Calculated properties

When TaNb3Ir2Al6 [P3m1] is calculated with BEEF-vdW, the formation energy is -0.62 eV/atom.